β-Si3N4(0001) with 6.0 NH2 and 6.0 NH per nm², band of the scissor of NH2 bonded to Ru and Si (one mode per cell) at the reacting site after the step Ru(chd)(CO)3 → Ru(chd)(CO)2* + CO (chd = 1,3-cyclohexadiene), 1.5 nm² cell by r²SCAN+rVV10 (remark: such values missed their lab check in r2SCAN+rVV10; the product may have lower forms) → ν̃_harm 1587 cm-1, harmonic frequency ω of the deuterated analog (D for H) 1168 cm-1
B4 ZnO, iridium on the zinc site, charge +1, spin 1, about Cs symmetry, nucleus: Zn with 4 O at 1.95 to 1.96 Å, 3.4 Å from the atom with the most spin, mean of 2 alike by hybrid DFT (HSE06) (remark: the isotropic part lacks core polarization) → ⁶⁷Zn isotropic hyperfine interaction A_iso 4.76 MHz, Zn-67 anisotropic HFCC A_dip (A∥ = A_iso + 2A_dip) 0.58 MHz
zinc-blende GaSb [F-43m], Zn on Ga's site next to interstitial H, in its lowest form at each charge by hybrid DFT (HSE06) (remark: it may have changed its form; not checked against measurements) → formation energy relative to the unstrained crystal at -2% biaxial strain in the (001) plane, most stable orientation, defect charge 0 79 meV
wurtzite GaN, nitrogen vacancy defect paired with iron on the gallium site, in its lowest form at each charge by DD-r²SCAN (remark: not checked against measurements) → relaxation volume for q = -1, EF at the VBM -4.5 Å3, V_rel (q = -1, EF = CBM) -10.5 Å3, linear strain dependence of the formation energy under in-plane biaxial tension on (001), defect charge -1, Fermi level pinned at the valence band edge -3 meV/%, dE^f/dε under [100] uniaxial tension, charge state -1, EF = EV -1 meV/%
dangling bond on an N atom bonded to two Si and one Ga, near Si₃N₄/polar-Al₀.₂₅Ga₀.₇₅N interfaces, 1.4 Å into the amorphous Si3N4 from interface 1, the metal face, (0001), of Al0.25Ga0.75N against Si3N4 by HISS (remark: one site in one model; the carrier is trapped on other atoms nearby; the same calculation in HSE06 missed its lab check) → E(0/-1) − EV, with EV of Al₀.₂₅Ga₀.₇₅N 1.83 eV
aqueous-phase reaction of HF₂⁻ and NH₄⁺ with the silicon cluster model SiF₃-SiH₃ that breaks the Si–Si bond, 3 further explicit waters, etchant at 1 mol/L, its parts already together, associative path by ωB97M-V/C-PCM//B3LYP-D4 (remark: this method missed its lab check) → Gibbs free energy of activation ΔG‡ at 25 °C for the greatest climb from the reactants or any previously reached minimum 67.7 kJ/mol, per-bond log10 TST rate (rate in s⁻¹) for 1 M preassociated etchant at T = 25 °C 0.9
Sb2 Te3, lattice Te atom given an initial recoil energy, tetradymite structure, bonded to 3 Sb, 140-atom cell at 0 K, at r2SCAN+rVV10's lattice, kicked about 3° off [000-1], 121° from pointing at a bonded neighbour, on a line that passes 2.2 Å from the Sb atom 4.8 Å ahead by r²SCAN molecular dynamics (remark: not checked against measurements) → threshold displacement energy for any permanent damage 10.4 eV
aqueous conversion of [Ti(C6H4O2)(OH)(H2O)4]⁺ (pentagonal bipyramidal, singlet, ligand bound by 2 phenolic O) to [Ti(C6H4O2)(OH)(H2O)3]⁺ (octahedral, singlet, ligand bound by 2 phenolic O), balanced by liquid water; ligand, in any protonation state: catecholate by PBE0-D3(BJ)/SMD//B3LYP-D4 with no outer waters (remark: not checked against measurements) → change in standard Gibbs free energy at 25 °C -15.3 kJ/mol
one Zr atom in Rh(100) (substitutional site, top surface layer) by rev-vdW-DF2 (remark: this method missed its lab check on pure metals) → E_sub (Zr replacing Rh, solid Zr and Rh as references) -2.62 eV, energy of segregation from the corresponding site 3.7 Å deep to this site (negative if favorable) -0.62 eV
uncovered (110) face of tungsten, surface W atom (bonded to 10 W, and to N of the adsorbate; 0.1 Å above the adsorbate-free surface's top heavy atom) beside intact adsorbed NH3, coverage 0.88 per nm² by r²SCAN+rVV10 → minimum bond distance r_min(W–W) 2.76 angstrom, longest W-W bond distance 3.19 angstrom, surface–adsorbate W–N bond length 2.27 angstrom
an extra H atom in amorphous Ta75Si25, in one cell, at the highest saddle of the easiest endless path, with nearby atoms Ta 1.85, Ta 1.89, Ta 1.91 Å away by DFT (r2SCAN) (remark: a learned potential made the glass) → H Bader charge -0.64 e, rough estimate of the partial volume of hydrogen 2.7 Å3, maximum host-atom displacement (Ta atom) 0.17 angstrom
a-Ga₂O₃, reaction Ga-O + HBr → Ga-Br + H-O of one molecule with one Ga-O bond, at one 2.01 Å bond picked as typical, with the attacked Ga bonded to 6 O, and the leaving O to 3 Ga at angles of 112° and 136° to the bond by PBE0-D3(BJ) on r²SCAN+rVV10 geometries (remark: a learned potential made the glass; the molecule falls apart with no barrier) → calculated zone-centre energy gap of the cell at the product geometry 4.12 eV
reaction Co(tmeda)Cl2* → Co(CH3N(CH2)CH2CH2N(CH3)CH3)Cl2* + H* on Co/Si-terminated CoSi(100) precovered with 3.8 I per nm², 1.56 nm² cell, tmeda: tetramethylethylenediamine by rev-vdW-DF2 (remark: this method missed its lab check on clean surfaces' barriers; the search may have missed a lower arrangement of the layer; any barrier to entering the layer is left out) → apparent activation energy relative to the gas-phase reactant -1.21 eV
the reaction Al(C2H5)3* → Al(C2H5)2* + C2H5* on Al-terminated RuAl(100) precovered with 2.5 acac per nm², 1.61 nm² cell, acac: acetylacetonate by harmonic transition-state theory on optB88-vdW//rev-vdW-DF2 (remark: the same calculation in rev-vdW-DF2 missed its lab check on clean surfaces' barriers; may be too fast, as any rise to the separated fragments isn't counted) → log10 of the forward rate constant in s⁻¹ at 200 °C 1.2, log10 of the forward rate constant in s⁻¹ at 300 °C 3.3, log10 of the forward rate constant in s⁻¹ at 400 °C 4.7, log10 of the reactive sticking coefficient at 300 °C, neglecting site blocking by the layer -6.6
gaseous Mg(vinyl)Cl, name: chloro(vinyl)magnesium by binary-encounter-Bethe (BEB) theory on Hartree-Fock orbitals with an ωB97M-V threshold (remark: not checked against measurements) → Maxwellian electron-impact ionization rate coefficient at Te = 2 eV 3.6e-16 m³/s
non-crystalline In-Zn oxide of metal composition In:Zn = 1:5, O atom (bonded to 4 Zn; 3.33 Å from the defect) (the higher in coupling of 2 such) at an O vacancy (charge 0; the missing O was bonded to 1 In and 3 Zn; nearest metals Zn at 1.7 Å, Zn at 1.7 Å, Zn at 1.7 Å, In at 2.5 Å and In at 3.4 Å) by DFT (r2SCAN) (remark: such values missed their lab check; a learned potential made the glass; the sign means little, as η is near 1) → electric quadrupole coupling constant C_Q of the O-17 nucleus 1.71 MHz, quadrupolar asymmetry parameter ηQ 0.98
TiN/o-Hf₀.₅Zr₀.₅O₂/TiN stack in short circuit ((001)-oriented Pca2_1 film, Ti-terminated (111) electrodes), 8 cation planes thick, ordered alloy, rock-salt TiN strained to fit the film, abrupt single-domain model, polarization counted from cubic fluorite, with 1/2 F added for each outermost cation at its top interface by LDA on r²SCAN+rVV10 geometries (remark: not checked against measurements; sensitive to spin) → ΔΦBn (mean of top and bottom interfaces, up minus down polarization) 0.26 eV
amorphous phase of In-Ga-Zn-O with 3:2:1 cation stoichiometry, In atom (bonded to 6 O; 3.66 Å from the defect) at an O vacancy (charge 0; the missing O was bonded to 1 In, 2 Ga and 1 Zn; nearest metals Ga at 1.8 Å, In at 1.8 Å, Zn at 2.5 Å, Ga at 2.5 Å and Ga at 3.5 Å) by HSE06 on r²SCAN geometries (remark: such values missed their lab check, which had only other elements; a learned potential made the glass) → ¹¹⁵In quadrupolar coupling constant C_Q -122 MHz
non-crystalline Ga-Zn oxide of metal composition Ga:Zn = 2:1, Zn atom (bonded to 5 O; to 4 O without the defect; 3.95 Å from the defect) at an O vacancy (charge 0; the missing O was bonded to 2 Ga and 2 Zn; nearest metals Ga at 1.6 Å, Ga at 1.8 Å, Zn at 2.5 Å, Zn at 2.6 Å and Zn at 2.8 Å) by HSE06 on r²SCAN geometries (remark: such values missed their lab check; a learned potential made the glass; the sign means little, as η is near 1) → C_Q(⁶⁷Zn) 20.6 MHz
S adsorbed on Al-terminated NiAl(100), 1.5 S atoms/nm², most stable site by rev-vdW-DF2 → height of the sulfur atom over the uppermost atoms of the pristine surface 1.61 angstrom, shortest d(S–Al) 2.54 angstrom, S Bader charge -1.48 e
wurtzite BeO with Zn on 8.33% of the cation sites, stress-free, one quasi-random Be44Zn4O48 cell, uniform polarization reversal through the layered hexagonal structure by r²SCAN+rVV10 (remark: not checked against measurements) → energy barrier to polarisation reversal, ΔEb 275.2 meV per formula unit, end-point energy difference of the switching path (final minus initial) at fixed dopant arrangement 0.1 meV per formula unit
Ir(C₂H₄) on Al/Ir-terminated IrAl(110) in the presence of preadsorbed AlCl (5.9 × 10¹⁴ cm⁻²), 1.02 nm² cell by rev-vdW-DF2 → net adsorbate charge (Bader partitioning of the electron density) -1.83 e, adsorption-induced work function shift Δφ -0.79 eV, highest adsorbate normal-mode frequency (harmonic approximation) 3086 cm-1
N dangling bond (backed by two Si) near the interface of Si3N4 on GaN(1-100), 3.1 Å into the amorphous Si3N4 from interface 1, total charge 0, reaction: N• + H2 → N-H + H by DFT (r2SCAN) (remark: one path at one site in one model; not checked against measurements) → forward energy barrier 0.29 eV, reverse energy barrier 0.85 eV, energy of the final state relative to the initial state -0.55 eV
bare CoSi2(111), ending in a Si-Co-Si trilayer, ordered monolayer of the thiol C8H18S (R-SH → RS* + ½ H2, R = octyl), 4.1 molecules per nm², 2 per cell by optB88-vdW on rev-vdW-DF2 geometries (remark: not checked against measurements) → reaction energy per molecule relative to the uncoated surface and gas-phase molecules (negative = favorable) -2.06 eV
amorphous phase of In-Ga-Zn-O with 2:3:1 cation stoichiometry, metal with a share of the trapped electrons at an O vacancy holding one H (charge -1; with two electrons trapped on metals) by DFT (r2SCAN) (remark: such values missed their lab check; a learned potential made the glass; some sites may ionize in a larger cell; some sites aren't minima in HSE06; some sites include a lasting rearrangement of the glass; most sites are probably less stable than at charge +1) → ⁷¹Ga QCC magnitude (C_Q), avg. of 24 sites where the metal is Ga 20.7 MHz, lower end of the range of unsigned ⁷¹Ga quadrupole couplings C_Q at 24 such gallium sites 7.3 MHz, absolute ⁷¹Ga C_Q (highest of 24 sites where that metal is Ga) 35.0 MHz, site-to-site variation (1σ) in the magnitude of the ⁷¹Ga nuclear quadrupole coupling constant C_Q among 24 gallium sites 7.5 MHz
Si–N bond-breaking reaction between HF and SiF₂-NH in the Si3N4 model ring SiF₂NH(SiH₂NH)₃ under aqueous conditions, 3 further explicit waters, etchant at 1 mol/L, associative path by r²SCAN-D4/SMD//B3LYP-D4 (remark: this method missed its lab check; ωB97M-V's Si-N barriers are far below those from measured etch rates) → Gibbs free energy of activation ΔG‡ at 25 °C for the greatest climb from the reactants or any previously reached minimum 30.8 kJ/mol, log₁₀(k_TST/s⁻¹) per bond (25 °C, [etchant] = 1 M) 7.4
wurtzite AlN [#186], germanium on the aluminum site paired with gallium on the aluminum site, charge 0, spin 1/2, about Cs symmetry, nucleus: Ga with 4 N at 1.93 to 1.98 Å, part of the defect, 3.21 Å from the atom with the most spin by r²SCAN on HSE06 geometries (remark: this charge is never the stable one) → nuclear quadrupole coupling constant (NQCC) of gallium-69 9.90 MHz, spin density integrated over the atom's Voronoi cell 0.001 electrons
amorphous phase of In-Ga-Zn-O with 2:1:3 cation stoichiometry, 36 Zn atoms, defect-free, quenched sample 3 by LAK on r²SCAN geometries (remark: such values missed their lab check; a learned potential made the glass) → mean absolute C_Q(⁶⁷Zn) (all sites) 23.2 MHz, magnitude of the ⁶⁷Zn quadrupole coupling constant C_Q averaged over the 31 atoms with 4 O nearest neighbors 21.8 MHz
cubic ordered In₀.₂₅Al₀.₇₅As [#215], copper on the indium site, an ordered alloy by DFT (r2SCAN) (remark: this charge state isn't settled) → QTAIM charge of the Cu atom with the defect in the +1 charge state 0.32 e, QTAIM charge of the Cu atom with the defect in the 0 charge state 0.32 e
non-crystalline In-Zn oxide of metal composition In:Zn = 1:1, mean spectrum of 56 random O atoms, defect-free, 1 eV broadening, energy scale calibrated to ZnO's measured peak by r²SCAN with a full core hole (remark: not checked against measurements; a learned potential made the glass) → oxygen K-edge photoabsorption cross section at peak 1 of 2 0.91 Mb, σ_abs at O K-edge peak 2 of 2 0.76 Mb
C on N's site with added H near the interface of Al2O3 on GaN(0001), 4.1 Å into the GaN from interface 1, the Ga face, (0001), of GaN against Al2O3 by hybrid DFT (HSE06) (remark: one site in one model; not checked against measurements) → Eb(H) at constant q = +1 (vs. free H atom, Eb > 0 means bound) 3.22 eV, Eb(H) at constant q = 0 (vs. free H atom, Eb > 0 means bound) 3.37 eV, binding energy relative to an isolated H atom (positive if bound) with the Fermi level at the valence band maximum of GaN 3.30 eV, binding energy relative to an isolated H atom with the Fermi level at midgap of GaN (positive = bound) 2.51 eV, binding energy relative to an isolated H atom with the Fermi level at the conduction band minimum of GaN (positive = bound) 0.90 eV
non-crystalline In-Zn oxide of metal composition In:Zn = 1:2, Zn atom (bonded to 4 O at 1.90 to 2.06 Å), defect-free, quenched sample 6 by r²SCAN with semicore states (remark: such values missed their lab check; a learned potential made the glass) → C_Q(⁶⁷Zn) 28.6 MHz